ordered Ag3Sn0.5Ge0.5 [#25] was studied in revPBE, where its density of states within about 0.2 eV of the Fermi level equals 0.278 states/eV per atom.